First-principles data

one-shot HSE06 on r2SCAN+rVV10 orbitals and geometries gives an antipolar o-HfO$_{2}$ (100) film (Pbca, freestanding, 6 cation layers thick) (clean slab, indexed to a 10.0 × 5.2 × 5.0 Å bulk cell) (remark: not checked against measurements; it may have no barrier to the lower form; only metastable) a surface energy (mean of both faces) of 2.0 J/m2 and an energy relative to the bulk monoclinic (P21/c) phase of 592.4 meV per cation.